According to r2SCAN, Y2Nb3Ge4 in Pnma, No. 62 has an average Bader charge of Y of 1.58 e, an average Bader charge of Nb of 0.76 e and an average Bader charge of Ge of -1.36 e.
According to r2SCAN, Mo2Pd3 in I4/mmm, No. 139 has a (ρλ)_max (worst transport axis) of 10.2 ×10⁻¹⁶ Ω m².
At the r2SCAN level, Ba2Ag4In3Ga in P-4m2, No. 115 shows a 5p-projected electron count per In site in the occupied bands of 2.5, a band center ε_5p − EF of occupied In states of -2.03 eV, a 4s-projected electron count per Ga site in the occupied bands of 1.5, a band center ε_4s − EF of occupied Ga states of -5.70 eV, a 4p-projected electron count per Ga site in the occupied bands of 2.4 and a band center ε_4p − EF of occupied Ga states of -2.11 eV.
At the r2SCAN+U+rVV10 level, PbVOBr4 in C2, No. 5 shows a ΔE_hull of 20 meV/atom, a ρ_calc of 5.67 g cm⁻³ and an energy of formation including the spin-orbit interaction of -1.231 eV atom⁻¹.